With r2SCAN+rVV10, we obtain for Mn2Ca4As2Se3 [P-3m1, trigonal] a net magnetic moment μ of 0.00 Bohr magnetons per atom. With BEEF-vdW, we obtain for NaCl-type lanthanum arsenide a net magnetic moment μ of 0.00 Bohr magnetons per atom. Calculations on Fe2(NH3)2O3 [P-1] with r2SCAN+rVV10 yield a net magnetic moment μ of 0.00 Bohr magnetons per atom. With hybrid DFT (HSE06), we obtain for potassium phosphide (K3P11) [Pbcn, orthorhombic] a net magnetic moment μ of 0.00 Bohr magnetons per atom. With DFT (r2SCAN), we obtain for the Tl-Pb-Bi compound TlPb2Bi [I-4m2, tetragonal] a net magnetic moment μ of 0.00 Bohr magnetons per atom. Calculations on RbVCl3 [P63/mmc] with PBE+U yield a net magnetic moment μ of 0.00 Bohr magnetons per atom. With DFT (r2SCAN), we obtain for lanthanum copper technetium oxide (LaCuTc2O6) [R32, rhombohedral] a net magnetic moment μ of 0.00 Bohr magnetons per atom. Calculations on niobium nickel beryllium silicide (NbNi4Be2Si2) [I4/mmm, tetragonal] with DFT (r2SCAN) yield a net magnetic moment μ of 0.00 Bohr magnetons per atom. With DFT (PBE), we obtain for the Cs-Tl-In compound Cs7Tl5In2 [Cm, monoclinic] a net magnetic moment μ of 0.00 Bohr magnetons per atom. Calculations on lead manganite (PbMnO3) [Pnma, orthorhombic] with DFT (r2SCAN) yield a net magnetic moment μ of 0.00 Bohr magnetons per atom. With r2SCAN+rVV10, we obtain for GdBrF [R3m] a net magnetic moment μ of 2.67 Bohr magnetons per atom. With DFT (r2SCAN), we obtain for Gd8Mg4Ni7 [Amm2] a net magnetic moment μ of 0.00 Bohr magnetons per atom. Calculations on lithium technetium oxide (Li2TcO3) [C2/m, monoclinic] with DFT (r2SCAN) yield a net magnetic moment μ of 0.00 Bohr magnetons per atom. With DFT (r2SCAN), we obtain for the La-Pt-Cu compound LaPt3Cu2 [P6/mmm, hexagonal] a net magnetic moment μ of 0.00 Bohr magnetons per atom. With r2SCAN+rVV10, we obtain for lithium silver sulfide (LiAgS) [F-43m, cubic] a net magnetic moment μ of 0.00 Bohr magnetons per atom. Calculations on lutetium magnesium tantalum nitride (LuMg2TaN4) [P2/c, monoclinic] with DFT (r2SCAN) yield a net magnetic moment μ of 0.00 Bohr magnetons per atom. With DFT (r2SCAN), we obtain for sodium nickel fluoride (NaNiF2) [P4/mmm, tetragonal] a net magnetic moment μ of 0.00 Bohr magnetons per atom. Calculations on PdRb2Se4S2 [P4_2/m, tetragonal] with r2SCAN+rVV10 yield a net magnetic moment μ of 0.00 Bohr magnetons per atom. With HSEsol, we obtain for ordered K1.5Na0.5S [P2_1/m, monoclinic] a net magnetic moment μ of 0.00 Bohr magnetons per atom. With r2SCAN+rVV10, we obtain for uranium scandium antimonide (U3ScSb5) [P6_3/mcm, hexagonal] (remark: the magnetic order is undecided) a net magnetic moment μ of 0.85 Bohr magnetons per atom. Calculations on LiRhS2 [R-3m] with DFT (r2SCAN) yield a net magnetic moment μ of 0.00 Bohr magnetons per atom. Calculations on the Co-Pd-Pt compound Co2PdPt [I-4, tetragonal] with DFT (r2SCAN) yield a net magnetic moment μ of 1.15 Bohr magnetons per atom. Calculations on silver gold iodide (AgAu3I4) [C2/m, monoclinic] with HSE06+D3 yield a net magnetic moment μ of 0.00 Bohr magnetons per atom. With DFT (r2SCAN), we obtain for calcium hexafluoroplatinate (CaPtF6) [R-3, rhombohedral] a net magnetic moment μ of 0.00 Bohr magnetons per atom.